First-principles data

[PBEsol on rescaled r2SCAN geometries] tetragonal Ti-Al compound TiAl in P4/mmm, one H atom captured by the Al monovacancy, hydrogen with 4 Ti in its first coordination shell (remark: not checked against measurements; run without spin, though r2SCAN would give the crystal moments): interstitial H–vacancy binding energy without zero-point correction (positive = attractive) = 0.61 eV, energy released when the vacancy captures an interstitial H atom (positive if exothermic, with r²SCAN zero-point correction) = 0.61 eV
[PBEsol on rescaled r2SCAN geometries] ZrN in Fm-3m, H trapped at a vacancy of N, H next to 6 Zr (remark: not checked against measurements): interstitial H–vacancy binding energy without zero-point correction (positive = attractive) = 1.99 eV, energy released when the vacancy captures an interstitial H atom (positive if exothermic, with r²SCAN zero-point correction) = 2.10 eV
[r2SCAN+rVV10 on rescaled r2SCAN geometries] orthorhombic nickel silicide (Ni2Si) in Pnma, one H atom captured by the Si monovacancy, hydrogen with 5 Ni in its first coordination shell (remark: not checked against measurements): interstitial H–vacancy binding energy without zero-point correction (positive = attractive) = 1.18 eV, energy released when the vacancy captures an interstitial H atom (positive if exothermic, with r²SCAN zero-point correction) = 1.18 eV
[r²SCAN] MoN in Pnma, H trapped at a vacancy of N, H next to 6 Mo (remark: not checked against measurements): interstitial H–vacancy binding energy without zero-point correction (positive = attractive) = 2.16 eV, ZPE-corrected binding energy of interstitial hydrogen to the vacancy (positive for attraction) = 2.29 eV